DFT results

Task: estimate the HSE result for TiGe2 (space group P6222).
Answer: density of states within about 0.2 eV of the Fermi level 0.361 states/eV per atom

Q: What does SOGGA give for a (100) slab of Zr2Co2Sn intermetallic (approximately 11 Å thick, indexed in the unit cell of the ordered structure)?
A: The density of states within about 0.2 eV of the Fermi level is 0.732 states/eV per atom.

Task: estimate the r2SCAN+SOC result for Pd5Cu2Sb (space group I4/mmm).
Answer: density of states within about 0.2 eV of the Fermi level 0.416 states/eV per atom

Task: estimate the SCAN+rVV10 result for the (101) facet of tetragonal barium strontium bismuth oxide (Ba2Sr4Bi3O2) (space group I4/mmm) (14.9 Å thick film).
Answer: density of states within about 0.2 eV of the Fermi level 0.571 states/eV per atom

Task: estimate the GGA-PBEsol result for the (010) facet of monoclinic yttrium scandium sulfide (YSc5S6) (space group C2/m) (11.0 Å thick film) (remark: doubtful).
Answer: density of states within about 0.2 eV of the Fermi level 0.435 states/eV per atom

Q: What does DFT-LDA give for the (0001) facet of hexagonal BaMg3 intermetallic (space group P63/mmc) (8.1 Å thick film) (remark: doubtful)?
A: The density of states within about 0.2 eV of the Fermi level is 1.100 states/eV per atom.

Q: What does r²SCAN give for the (010) facet of orthorhombic RuCoCu2Al5 intermetallic (space group Imm2) (6.2 Å thick film)?
A: The density of states within about 0.2 eV of the Fermi level is 0.572 states/eV per atom, the spin polarisation near the Fermi level is -12.18 % and the largest spin moment on one atom is 1.575 μB.

Task: estimate the GGA-PBEsol result for the (100) facet of tetragonal U2Pd2In intermetallic (space group P4/mbm) (3.7 Å thick film).
Answer: density of states within about 0.2 eV of the Fermi level 2.676 states/eV per atom, spin polarisation near the Fermi level 42.72 % and largest spin moment on one atom 2.305 μB

Q: What does MS0 give for the (110) facet of tetragonal TaAu4 intermetallic (space group I4/mmm) (8.2 Å thick film)?
A: The density of states within about 0.2 eV of the Fermi level is 0.600 states/eV per atom.

Q: What does r²SCAN give for the (100) surface of HfWO4 (space group I41md) (10.2 Å film)?
A: The density of states within about 0.2 eV of the Fermi level is 0.273 states/eV per atom.

Q: What does HSE give for the (110) surface of Ni3Ga2Al (space group P4/mmm) (4.0 Å film) (remark: doubtful)?
A: The density of states within about 0.2 eV of the Fermi level is 0.408 states/eV per atom.

Q: What does HSE give for trigonal ordered ZrSb0.5As0.25P0.25 (space group P-3m1)?
A: The density of states within about 0.2 eV of the Fermi level is 0.194 states/eV per atom.

Task: estimate the DFT-LDA result for the (110) facet of tetragonal MgSc3Ru2 intermetallic (space group P4/mmm) (9.1 Å thick film) (remark: doubtful).
Answer: density of states within about 0.2 eV of the Fermi level 0.853 states/eV per atom

Q: What does r²SCAN give for the (10-10) surface of In5Sn (space group R32) (6.6 Å film)?
A: The density of states within about 0.2 eV of the Fermi level is 0.454 states/eV per atom.

Q: What does GGA-PBEsol give for the (010) facet of monoclinic yttrium carbide (YC) (space group C2/m) (5.2 Å thick film)?
A: The density of states within about 0.2 eV of the Fermi level is 0.701 states/eV per atom.

Q: What does WC give for tetragonal MgLa3Al2 intermetallic (space group P4/mmm)?
A: The density of states within about 0.2 eV of the Fermi level is 0.846 states/eV per atom.